Computed values

HSE06 gives a N3≡Ga• dangling bond near the HfO₂/GaN(0001) interface (in the GaN, 0.7 Å away from interface 1 with HfO₂, gallium face (0001)) (remark: one site in one model) a net spin moment, q = -1 of 0.00 Bohr magnetons, a Ga–N bond length, the shortest bond of the Ga atom, in charge state -1 of 2.189 Å and a q_IAO(Ga), charge state -1 of 0.25 e.
RPBE//r2SCAN+rVV10 predicts that the reaction HF(g) → HF(surface, split or whole) on β-Ga₂O₃ (010) facet (fluorinated, rearranged, F in terminal and bridging positions) after an areal HF uptake of 4.4 nm⁻² (1.37 nm² supercell) (remark: not checked against measurements; a rebuilt layer, which a real surface needn't reach) has an avg. reaction energy, zero to current coverage of -0.55 eV and an avg. reaction energy, initial coverage 2.9 nm⁻², final coverage as stated of -0.52 eV.
r2SCAN ΔSCF on r2SCAN+rVV10 geometries predicts that an Al atom (bonded to 3 Cl) of gaseous aluminium trichloride (AlCl3) (isolated, in vacuum) (remark: its lab check passed, but lacked some of these elements; its calibration, in a metal, may not carry over) has an Al 2p3/2 binding energy (referenced to the vacuum level, calibrated to one measured line) of 82.64 eV.
RPBE predicts that Cu_{Ti}–V_{Ti} in rock salt titanium(III) nitride (in the lowest-energy configuration along its migration path) (remark: a rival form or path lies close; not checked against measurements) has a defect relaxation volume of -2.4 Å³.
PBEsol gives B-doped layered hexagonal GaN (8.33% of cation sites, layers held flat) (in-plane lattice fixed to that of wurtzite (0001) at +3% biaxial strain, one Ga₄₄B₄N₄₈ special quasirandom structure) (remark: not checked against measurements) an energy difference from the wurtzite film, E − E_film(wurtzite) of 372.5 meV per formula unit.
r2SCAN gives 4H-SiC:Sn (P63mc, [Sn] = 1.3×10²¹ cm⁻³, 2.78% of C sites) (ordered array of neutral impurities on hexagonal (h) sites, 4 nearest-neighbor Si, pure host's r2SCAN lattice, local symmetry 3m, spin-orbit coupling neglected) (remark: not checked against measurements; another form is close in energy, and other methods may prefer it; the valence band edge is ill-defined) a calculated mean energy of the Sn p level in the gap (above the valence band edge) of 0.69 eV, a calculated bottom of the Sn p level in the gap (above the valence band edge) of 0.10 eV, a calculated top of the Sn p level in the gap (above the valence band edge) of 1.35 eV, a fractional occupation of the Sn p impurity level within the gap of 100 % and a share on Sn of the Sn p level in the gap of 33 %.
PW6B95-D3(BJ)//ωB97X-D3(BJ) gives the reactant complex for gas-phase oxidative addition of HCl to RhCl(CO) to give RhHCl₂(CO) (on the triplet surface) (remark: not checked against measurements) a ΔH(298 K) relative to separated reactants of -42.4 kJ mol⁻¹.
LDA on r2SCAN+rVV10 geometries gives a free-standing (111) film of 5 cation layers cut from non-polar orthorhombic (Pbcn) HfO2 (indexed on a 4.9 × 5.7 × 5.2 Å cell, at -3% biaxial strain, bare) (remark: not checked against measurements; the film left that phase as it relaxed, and what it became depends on the search) a surface excess energy per unit area, averaged over both sides and referenced to the equally strained crystal of 1.135 J/m^2, an energy above the unstrained bulk P21/c phase of 534.0 meV per cation and an absolute vacuum-level difference between the two surfaces of 0.00 eV.
PBE0-D3(BJ) gives the gas-phase reaction Si(NHEt)(OMe)3 → Si(NH2)(OMe)3 + C2H4 (remark: not checked against measurements) a reaction enthalpy at 298 K of 81.5 kJ mol⁻¹ and a ΔS(298 K, 1 bar) for the reaction of 165 J/(mol K).
r2SCAN gives Ir_{C} in 4H-carborundum (4H structure, k site of the C sublattice, defect charge +1) an on-site spring constant k_min of iridium in the most compliant direction of 29.7 eV/Å², an Ir self-force constant in the principal direction of intermediate stiffness of 29.7 eV/Å² and an Ir self-force constant along the stiffest principal axis of 29.8 eV/Å².
r2SCAN predicts that a regular O atom near the interface of amorphous SiO2 on β-Ga2O3(-201) (1.2 Å into the β-Ga2O3 from interface 2, total charge +1, reaction: O-H → H on another O, sought towards the channel's middle) (remark: one path at one site in one model; not checked against measurements) has an activation energy of the forward reaction of 0.86 eV, an energy of the transition state relative to the final state of 1.10 eV and an EFS − EIS of -0.24 eV.
r2SCAN+rVV10 predicts that the band of the N-H stretch of weakly hydrogen-bonded NH bonded to two Si (9 modes per cell) on (0001) face of beta-Si₃N₄ carrying 6.0 NH₂ sites and 6.0 NH sites per nm² (1.5 nm² surface cell) has an average length of the stretching bonds of 1.021 Å, an axial component of the bond's Cartesian interatomic force constant of 38.1 eV/Å² and a HB length (H...N) of 2.24 Å.